First-principles data

Compound & Symmetry & System & Functional & Remark & Result \\
\hline
ZrHf5O6 & P-6 & - & HISS & doubtful & theoretical band gap E_g 0.30 eV \\
sulvanite copper niobium sulfide & P-43m & - & PET-OMat-S+D3(BJ) (machine-learned potential) & - & ΔH_f -0.59 eV/atom \\
Cs3SeO4H & P-43m & - & MACE-MPA-0 (machine-learned potential) & - & longitudinal sound velocity v_l (polycrystalline) 2.822 km s⁻¹; polycrystalline transverse sound velocity 1.530 km s⁻¹; Debye temperature derived from elastic moduli 171.6 K \\
PtTiTe4 & P-3m1 & - & rVV10 & - & ΔH_f -0.48 eV/atom \\
Au2Ag2SeS & Pm & - & HSE06 & - & D_calc 7.684 g/cc; mean distance to the closest neighbouring atom 2.416 Å; average nearest-neighbor distance around S (CN = 4) 2.421 Å; average nearest-neighbor distance around Se (CN = 4) 2.522 Å \\
MoIr2Al & P4/mmm & - & PBEsol & - & compression modulus 290 GPa \\
Hg2CdTeSSe & P21 & - & PET-OMAD-S (machine-learned potential) & - & Hill shear modulus 13.76 GPa; isotropic Young's modulus in the Voigt–Reuss–Hill (VRH) scheme 37.73 GPa; highest Gamma-point phonon wavenumber of the calculated cell 264.3 cm^-1; alloy formation enthalpy from the Cmc21 parent compounds CdHg2S2Se and CdHg2Te2Se 5.899 meV per atom; Poisson's ratio (Hill) 0.371; longitudinal sound velocity v_l (polycrystalline) 3.065 km s⁻¹ \\
Li2Sn2BrCl5 & P1 & - & PBEsol & - & ΔH_f -1.35 eV/atom \\
TlSbF4 & C2 & - & HSE06 & - & theoretical band gap E_g 5.47 eV \\
IrLaBa & P3m1 & - & r2SCAN & without LO-TO splitting & top zone-centre optical mode 128 cm^-1 \\
TiCu2S3 & C2/m & - & vdW-DF3-opt2 & doubtful: it includes the strain energy of another functional's geometry & ΔH_f -0.88 eV/atom \\
AuSbF6 & R-3 & - & HISS & - & theoretical direct gap E_g,dir 3.575 eV \\
Cd2BaO3 & P-3m1 & - & optPBE-vdW & - & electron band mass 0.24 m_0 \\
Ga2In5P7 & R3m & - & PBEsol & - & compression modulus 70 GPa \\
Sn3NiLa2 & Pmm2 & same cell size and shape as La2NiGe3 & HSEsol & - & electronic density of states near the Fermi level (within about 0.2 eV) 0.299 states/eV per atom \\
FeSi-type RuSi & P213 & -1% biaxial strain in the (111) plane & PET-MAD-S 1.6 (machine-learned potential) & - & strain energy 2.698 meV per atom; average in-plane normal stress (+ tensile, − compressive) -3.323 GPa \\
ordered Al0.75Ga0.25O & P1 & under uniaxial strain of +2.4% in the [001] direction, other dimensions fixed & GW (G0W0 from HSE06) & - & theoretical band gap E_g 4.45 eV \\
Sn6STe5 & P-3m1 & at 1 GPa & PET-OMat-S (machine-learned potential) & - & cell volume per atom 30.7 Å³/atom \\
ScAlN2 & P-4m2 & +2% biaxial strain in the (001) plane & WC & - & cell volume per atom 12.5 Å³/atom \\
Mg2PH & R-3m & - & PBEsol & - & cell volume per atom 14.3 Å³/atom \\
SnVS3Se & Pm & - & r2SCAN+D3(BJ) & - & magnetic moment per atom 0.16 μB/atom \\
LiCsTeCl6 & P312 & - & r2SCAN+D4 & - & static dielectric constant 8.6 \\
MgLaAsO & P4/nmm & - & r2SCAN+rVV10 & - & cell volume per atom 20.2 Å³/atom \\
magnesium boronitride & P63/m & - & DD-RSH-CAM & - & theoretical direct gap E_g,dir 4.422 eV \\
Be6S5O & P31m & (0001)-plane biaxial strain: +1.6% & PET-MAD-S 1.6 (machine-learned potential) & - & cell volume per atom 13.3 Å³/atom \\
TiScP2 & R-3m & - & TM & - & cell volume per atom 16.7 Å³/atom \\
TiZrHfS6 & Cm & - & MACE-MPA-0+D3(BJ) (machine-learned potential) & - & ΔH_f -1.56 eV/atom \\
SnTiBa2S6 & Fm-3m & - & PBEsol & - & minimum optical phonon frequency ω_min at the Γ point (imaginary modes negative) -131.0 cm^-1 \\
W2TiMoS8 & P3m1 & - & r2SCAN+rVV10 & without LO-TO splitting & top zone-centre optical mode 463 cm^-1 \\
TaMo3Se6Te2 & P2/m & - & r2SCAN & doubtful: it includes the strain energy of another functional's geometry & ΔH_f -0.46 eV/atom \\
V8SiGe3 & P422 & - & r2SCAN & - & D_calc 6.589 g/cc; mean distance to the closest neighbouring atom 2.422 Å; a 5.732 Å; cell parameter along the c axis 5.013 Å; average V-site bond length (5 nearest neighbors) 2.496 Å \\
Al2In2PSb3 & P-4m2 & - & PBEsol0 & - & theoretical direct gap E_g,dir 1.688 eV \\